Computed values

When a B interstitial in alpha-quartz SiO<sub>2</sub> (space group No. 154) (charge +2, spin 1/2, about C1 symmetry, nucleus: O with 1 B at 1.48 Å and 2 Si at 1.77 to 1.79 Å, 1.48 Å from the atom with the most spin) is calculated with HSE (remark: this charge is never the stable one), the smallest-magnitude principal value of the ¹⁷O hyperfine tensor is -59.9 MHz, the principal component of A(¹⁷O) with the second-largest magnitude is -61.6 MHz, the ¹⁷O A-tensor eigenvalue of largest magnitude is -74.4 MHz and the core contribution to the ¹⁷O Fermi contact term is 0.79 MHz.
We ran HSE on Ti on Hf's site in monoclinic HfO2 (space group P21/c) (charge -2, spin 1, about C1 symmetry, nucleus: O with 3 Hf at 2.10 to 2.18 Å and 1 Ti at 2.25 Å, 2.25 Å from the atom with the most spin) and found that its smallest-magnitude principal value of the ¹⁷O hyperfine tensor is 0.19 MHz, its principal component of A(¹⁷O) with the second-largest magnitude is 2.29 MHz, its ¹⁷O A-tensor eigenvalue of largest magnitude is 3.40 MHz and its core contribution to the ¹⁷O Fermi contact term is 0.46 MHz.
We ran HSE on substitutional As on the Al site in alpha-Al<sub>2</sub>O<sub>3</sub> (space group No. 167) (charge -1, spin 1/2, about C3 symmetry, nucleus: O with 4 Al at 1.87 to 1.99 Å, 2.9 Å from the atom with the most spin, mean of 3 alike) and found that its smallest-magnitude principal value of the ¹⁷O hyperfine tensor is -17.3 MHz, its principal component of A(¹⁷O) with the second-largest magnitude is -17.3 MHz, its ¹⁷O A-tensor eigenvalue of largest magnitude is -28.3 MHz and its core contribution to the ¹⁷O Fermi contact term is 2.46 MHz.